Computed values

According to r2SCAN+rVV10 and r2SCAN, Hg2SO4 (space group P2/c) has an electron Fröhlich coupling constant of 2.69, an electron polaron binding energy of 86 meV, a polaron mass for electrons of 0.68 m_e, a Fröhlich polaron coupling constant for holes of 3.14, a h⁺ polaron binding energy of 101 meV and a hole-polaron mass m_pol of 1.0 m_e.
At the r2SCAN level, KSb(PO4)2 (space group R-3) shows an electron Fröhlich coupling constant of 4.44, an electron polaron binding energy of 226 meV, a polaron mass for electrons of 2.9 m_e, a Fröhlich polaron coupling constant for holes of 7.89 and a mean longitudinal optical phonon energy of 48 meV.